| formula | symmetry | system | theory | remark | result |
|---|---|---|---|---|---|
| InAl3As4 | #215 | interstitial Si atom (Si_i), atomically ordered alloy | r²SCAN | the guest may have taken a host atom's site | closest silicon–arsenic distance, charge state +4 2.37 Å |
| Al2SbAs | #115 | Si substituting for Al (SiAl), atomically ordered alloy | HSE06 | - | closest silicon–arsenic distance, charge state +1 2.43 Å; magnitude of the Si displacement from its lattice site for defect charge +1 0.02 Å |